Calculated properties

Q: What does r²SCAN give for brittle cleavage along a (01-12) sheet of Ca solutes occupying Al lattice sites in Al2O3 (aluminium oxide) in R-3c (corundum-type structure, 2.05 Ca per nm² or 1 per 2 primitive cells of the plane, neutral cell, cut between atomic planes 1.35 Å apart, with O outermost on both sides, with Ca on the relaxed surface after cleaving)?
A: The net Bader charge of calcium is 1.60 e, the shortest Ca-O interatomic distance is 2.103 Å, the Ca height above the topmost host atom is 0.32 Å and the atomic magnetic moment of calcium is 0.01 μB.

Task: estimate the r²SCAN result for the Y–H complex (Y_Ca–H_i) in CaF2 (calcium difluoride) in Fm-3m (charge 0, atom: Ca with 8 F at 2.34 to 2.40 Å, 2.7 Å from the defect).
Answer: Ca Bader charge q (ground state) 1.69 e and change in Ca Bader charge relative to the perfect crystal 0.00 e